First-principles data

According to r2SCAN+rVV10, the reaction SiH3CH3(g) → SiH3* + CH3* (dissociative adsorption) at two neighbouring atoms of a step's edge (bare Si and bare Si) on 2×1-reconstructed Si(001) with unrebonded SB steps, otherwise H-terminated (surface cell area 4.73 nm²) has a zero-point correction to the activation barrier (from the adsorbed state) of -0.03 eV, a zero-point correction to the transition-state energy (relative to the separated reactants) of -0.01 eV, a zero-point correction to the adsorption energy before reaction of 0.02 eV and a zero-point correction to the reaction energy (from the separated reactants to the product) of 0.04 eV. According to r2SCAN+rVV10, the etch step (*O)2SiF2 + H2O(g) → (*O)SiF2(OH) + *OH (H2O breaking the Si-O back bond; once the site has reacted with 1 HF) on α-cristobalite SiO2(101) with 4.9 single Si-OH groups per nm² (surface unit cell of 1.63 nm²) has a zero-point correction to the activation barrier (from the adsorbed state) of -0.11 eV, a zero-point correction to the transition-state energy (relative to the separated reactants) of 0.00 eV, a zero-point correction to the adsorption energy before reaction of 0.1 eV and a zero-point correction to the reaction energy (from the separated reactants to the product) of 0.10 eV. According to r2SCAN+rVV10, the reaction C2H2(g) → C2H2* (addition to dangling bonds; one C atom bonds to each site) at the two atoms of one dimer (bare Ge and bare Ge) on clean Si(001)-2×1 (2.36 nm² cell) has a zero-point correction to the activation barrier (from the adsorbed state) of -0.01 eV, a zero-point correction to the transition-state energy (relative to the separated reactants) of 0.01 eV, a zero-point correction to the adsorption energy before reaction of 0.03 eV and a zero-point correction to the reaction energy (from the separated reactants to the product) of 0.13 eV.